Within r2SCAN, the (001) surface of Zr4PtSi4 (C2/m) is found to have a γ_surf of 1.9 J/m².

Within r2SCAN, Si3P2H6 (I213) is found to have a magnetization M of 0.0 μB per atom.

The (110) surface of L21 Fe2CrGa (Fm-3m) was studied in PBEsol, where its workfunction equals 4.9 eV.

Within r²SCAN+U, YNiNbO5 (P1) is found to have a ρ of 5.68 g/cc and a decomposition energy (negative if stable) of 55 meV per atom.